{"formula": "hafnium nitride (HfN)", "sg": "No. 225", "case": "point defect Zr_Hf", "xc": "r2SCAN meta-GGA", "Zr Bader charge [e]": 1.84, "atomic magnetic moment of zirconium [μ_B]": 0, "defect relaxation volume [Å3]": 1.0, "nearest Zr–N separation [Å]": 2.30}
{"formula": "a single Bi adatom on bare AlN(10-10)", "xc": "GGA-PBEsol", "remark": "the same calculation in r2SCAN+rVV10 missed its lab check on metal adatoms", "energy of adsorption from the free atom (negative for stable adsorption) [eV]": -2.199}
{"formula": "hydroxylated wurtzite ZnO(0001) (5.6 bridging OH/nm²)", "case": "surface Zn atom (bonded to 3 O, and to N of the adsorbate; 1.2 Å below the adsorbate-free surface's top heavy atom) beside the adsorbed product of the step O-Ga(NMe2)2* + H2O → O-Ga(NMe2)(OH)* + HNMe2 (earlier: Ga(NMe2)3 monomer binds at O-H and loses NMe2 as HNMe2), surface coverage 0.92 nm⁻²", "xc": "HSE06 ΔSCF on r2SCAN+rVV10 geometries", "remark": "its lab check passed, but had no case like this; the slab has an unscreened polarization field; the slab's own field lowers the top's lines by roughly 0.2 eV against the substrate's; its calibration, in a metal, may not carry over; the product may have lower forms", "Zn 2p3/2 binding energy (referenced to the vacuum level of the adsorbate-free surface, calibrated to one measured line) [eV]": 1024.34}
{"formula": "[Ag(C2H8N2)(H2O)2]⁺(aq) + C2H8N2(aq) ⇌ [Ag(C2H8N2)2]⁺(aq) + 2 H2O", "case": "ligand, in any protonation state: ethylenediamine", "xc": "ωB97M-V/SMD//B3LYP-D4 with 12 explicit outer waters", "remark": "this method missed its lab check; the method's mean absolute error on like measurements is 2.5 log units; a structure keeps a stray imaginary mode", "base-10 logarithm of the binding constant K at 25 °C": 5.8, "ΔG° of reaction at 25 °C [kJ mol⁻¹]": -33.0}
{"formula": "Co diffusion along the coincidence interface of Cu(111) with N-terminated WC-type TaN(0001)", "case": "4:3 supercell match, relative rotation 30°, with the strain (-0.6% and -0.6%) applied to TaN", "xc": "r2SCAN meta-GGA", "remark": "this method missed its lab check; an idealized interface", "Arrhenius activation energy for diffusion along [-101], including any point-defect formation term [eV]": 1.21, "Arrhenius activation energy for diffusion along [1-21], including any point-defect formation term [eV]": 1.21, "activation energy difference relative to bulk diffusion, along the easiest direction [eV]": -0.78, "Q_gb,min − Q_bulk + E_seg [eV]": -1.17}
{"formula": "(101) surface of α-cristobalite SiO2 with 4.9 Q³ silanols/nm²", "case": "band of the antisymmetric C-H stretch of CH3 bonded to C (2 modes per cell) at the reacting site after the step O-H* + SiMe3(OEt) → O-SiMe2(OEt)* + CH4, lateral cell size 1.6 nm²", "xc": "r2SCAN+rVV10", "remark": "the product may have lower forms", "average bond length for the stretching mode [Å]": 1.092, "Cartesian force constant of the bonded pair projected onto the bond axis [eV/Å²]": 30.1}
{"formula": "a-In-Ga-O (cation ratio In:Ga = 2:1)", "case": "In atom (bonded to 6 O; to 5 O without the defect; 3.97 Å from the defect) at interstitial H (charge +1; as a hydroxyl; nearest metals In at 2.5 Å, In at 2.6 Å, In at 2.8 Å, Ga at 2.8 Å and In at 3.1 Å)", "xc": "r2SCAN meta-GGA", "remark": "not checked against measurements; a learned potential made the glass; without the cell's charged background, about 0.2 eV higher per unit of positive charge; with the core hole its sign may differ", "initial-state In 1s core-level binding energy shift relative to the In average in the defect-free film [eV]": 0.45, "defect-induced initial-state shift in the In 1s binding energy of the same atom [eV]": 0.11}
{"formula": "gaseous Cr(PF3)", "case": "name: (trifluorophosphine)chromium", "xc": "binary-encounter-Bethe (BEB) theory on G0W0 levels//ωB97X-D3(BJ)", "remark": "not checked against measurements", "k_iz (Maxwellian, T_e = 2 eV) [m³/s]": 1.6e-15, "k_iz (Maxwellian, T_e = 3 eV) [m³/s]": 6.6e-15, "k_iz (Maxwellian, T_e = 5 eV) [m³/s]": 2.5e-14, "k_iz (Maxwellian, T_e = 10 eV) [m³/s]": 9e-14}
{"formula": "clean (111) surface of Au", "case": "reaction H2O → OH* + H* (dissociative adsorption), 1.16 nm² slab cell", "xc": "RPBE//r2SCAN+rVV10", "remark": "not checked against measurements", "reactant adsorption energy (negative if bound) [eV]": 0.09, "energy of the product relative to the separated reactants [eV]": 2.06, "energy of the product at the best site found, relative to the separated reactants [eV]": 2.02}
{"formula": "gaseous Cu(acac)(PMe3)⁺", "case": "doublet, cation of: (acetylacetonato)(trimethylphosphine)copper", "xc": "ωB97X-D3(BJ)", "stockholder (Hirshfeld) charge on Cu [e]": 0.61, "Hirshfeld charge of the acetylacetonate ligand [e]": -0.07, "net Hirshfeld charge on the coordinated trimethylphosphine [e]": 0.46, "Hirshfeld spin on Cu": 0.65, "Hirshfeld spin population on the acac ligand": 0.29, "Hirshfeld spin population on the PMe3 ligand": 0.07}
{"formula": "bare β-Ga2O3(010)", "case": "reaction Ga* + 3 HCl(g) + NMe3(g) → Ga vacancy holding 3 H + GaCl3(NMe3)(g) at a top Ga atom (originally bonded to 3 O), 1.37 nm² cell", "xc": "r2SCAN+rVV10", "remark": "not checked against measurements; the surface is metastable, as it has a lower form", "ΔE_rxn per atom removed (overall reaction) [eV]": -5.69}
{"formula": "aqueous-phase scission of the aluminum–oxygen bond in AlCl2(H2O)-OAl(OH)2(H2O) (a molecular model for Al2O3) by H2O2 (whose oxygen–oxygen bond stays intact)", "case": "3 additional explicit water molecules, 1 M etchant, pathway in which the metal first binds the incoming group", "xc": "r2SCAN-D4/SMD//B3LYP-D4", "remark": "this method missed its lab check; the metal has fewer neighbors than in many solids, so may react far more easily than its film; the metal may hold too few waters; ωB97M-V's barriers on metals are below measured ones; forms with a further bridge, which can be much lower, were left out", "activation free energy at 25 °C (largest rise from the reactants or any earlier minimum) [kJ mol⁻¹]": 50.9, "log10(k_Eyring/s⁻¹) per bond at 25 °C with 1 mol/L etchant": 3.9}
{"formula": "hydroxylated m-HfO2(001) at a bridging OH coverage of 7.6 nm⁻²", "case": "F atom (in F5Mo; bonded to Mo; accepting an H bond from O; one of 4 alike) of reacted MoF6 (split into F5MoO (with O from the slab, on Hf) and F (on Hf)), surface coverage 0.95 nm⁻²", "xc": "r2SCAN ΔSCF on r2SCAN+rVV10 geometries", "remark": "its lab check passed, but had no case like this; other products may be lower", "F 1s binding energy (referenced to the vacuum level of the adsorbate-free surface, calibrated to one measured line) [eV]": 690.67}
{"formula": "isolated Ti adatom at the B-type step (triangular microfacet) on Hf(0001)", "xc": "GGA-PBEsol", "remark": "functionals disagree on its spin", "first-neighbour Hf distance at the step foot [Å]": 2.66, "absolute value of the Hirshfeld magnetic moment at the step's foot [μ_B]": 0.00}
{"formula": "amorphous 1:4:1 indium-gallium-zinc oxide", "case": "O atom (bonded to 1 In and 3 Ga; 2.83 Å from the defect) at interstitial H (charge -1; as H on metal; nearest metals Ga at 1.7 Å, Zn at 1.8 Å, Ga at 2.8 Å, Ga at 3.0 Å and Ga at 3.1 Å)", "xc": "r2SCAN meta-GGA", "remark": "such values missed their lab check; a learned potential made the glass; usually not the lowest form at this charge", "¹⁷O quadrupolar coupling constant C_Q [MHz]": 2.39, "EFG asymmetry parameter η": 0.34}
{"formula": "third transition state in the aqueous cleavage of the Si-Si bond of SiF3-SiH2OH (a cluster model of silicon) by water", "case": "3 further explicit waters, in pure water, associative path; at this point: 2 H transfers", "xc": "ωB97M-V/SMD//B3LYP-D4", "IAO-derived charge of the silicon center [e]": 2.14, "intrinsic atomic orbital (IAO) charge of the departing silicon [e]": 0.08}
{"formula": "α-Al2O3(0001), hydroxylated, 15.3 bridging OH groups/nm²", "case": "reaction O-H* + Fe(iPr-amd)2 → O-Fe(iPr-amd)* + HiPr-amd (first ligand exchange; iPr-amd = N,N'-diisopropylacetamidinato), 1.37 nm² slab cell", "xc": "r2SCAN+rVV10", "bond distance of the new Fe-O bond in the product state [Å]": 1.85}
{"formula": "isolated osmium atom adsorbed on the graphene basal plane", "xc": "r2SCAN+rVV10", "remark": "this method missed its lab check on metal adatoms", "energy of adsorption from the free atom (negative for stable adsorption) [eV]": -0.882}
{"formula": "a-In-Zn-O (cation ratio In:Zn = 2:1)", "case": "In atom (bonded to 5 O and 1 H; to 6 O without the defect; 2.13 Å from the defect) at an O vacancy holding one H (charge +1; as H on metal; the missing O was bonded to 3 In and 1 Zn; nearest metals In at 1.9 Å, In at 2.3 Å, In at 2.3 Å, Zn at 2.7 Å and In at 3.3 Å)", "xc": "HSE06 on r2SCAN geometries", "remark": "such values missed their lab check, which had only other elements; a learned potential made the glass", "quadrupole coupling constant C_Q of ¹¹⁵In [MHz]": -251}
{"formula": "amorphous 10:1:1 indium-gallium-zinc oxide", "case": "O atom (bonded to 3 In; 3.09 Å from the defect) at an O vacancy holding one H (charge -1; as H on metal; the missing O was bonded to 3 In and 1 Zn; nearest metals In at 2.1 Å, In at 2.1 Å, Zn at 2.2 Å, In at 2.6 Å and Zn at 3.7 Å)", "xc": "HSE06 on r2SCAN geometries", "remark": "such values missed their lab check; a learned potential made the glass; it may ionize in a larger cell; metals trap two of the electrons, and in HSE06 such forms are almost never as stable as charge +1", "¹⁷O quadrupolar coupling constant C_Q [MHz]": 3.08}
{"formula": "RuH(PF3)(a) → Ru(PF3)(a) + H(a) on RuAl(110)-Al/Ru", "xc": "harmonic transition-state theory on optB88-vdW//rev-vdW-DF2", "remark": "the same calculation in rev-vdW-DF2 missed its lab check on barriers; a ligand is bound by another atom than usual; the barrier may be far too high, as the path may not begin at the reactant's lowest pose", "log10 of the forward rate constant in s⁻¹ at 200 °C": 8.2, "log10 of the forward rate constant in s⁻¹ at 300 °C": 9.2, "log10 of the forward rate constant in s⁻¹ at 400 °C": 9.9}
{"formula": "MgZnO2:Mo (space group Pmc2₁) with Mo substituting 12.5% of Mg, [Mo_Mg] = 2.6×10²¹ cm⁻³", "case": "ordered alloy, periodic array of neutral dopants, at the undoped r2SCAN lattice, site symmetry 1, no spin-orbit coupling", "xc": "HSE06 on r2SCAN geometries", "remark": "not checked against measurements; the host is distorted throughout the cell; another form is close in energy, and other methods may prefer it", "change in energy with doping of the lowest level split from the top of the valence band, for minority spin [eV]": -0.448, "host VBM character of the lowest VBM-derived minority-spin level [%]": 14, "shift due to doping of the second-lowest minority-spin level arising from the splitting of the valence band maximum (VBM) [eV]": 0.056, "minority-spin spectral weight of the second-lowest level of the split valence band edge [%]": 54}
{"formula": "Langmuir–Hinshelwood step Ir(CH2CHCH2)3* + O* → Ir(CH2CHCH2)2(CH2CCH2)* + OH* on the (111) surface of Ir precovered with 5.0 O per nm²", "case": "simulation cell of 1.61 nm² in the surface plane", "xc": "r2SCAN+rVV10//rev-vdW-DF2", "remark": "the same calculation in rev-vdW-DF2 missed its lab check on clean surfaces' barriers", "energy barrier measured from the isolated adsorbed reactants [eV]": 0.97}
{"formula": "4H-SiC", "sg": "P63mc", "case": "Al on C's site, on the quasi-cubic site of C, net spin 0 μB at charge +5 and 1 μB at charge +4", "xc": "DD-r2SCAN", "remark": "it has rearranged away from the named sites; an unsure charge correction; such barriers missed their lab check, and real ones can be far lower", "hole capture barrier E_b (classical, CCD, initial charge state q = +4) [eV]": 0.06, "Marcus-theory energy barrier to hole capture, initial charge +4 [eV]": 0.06}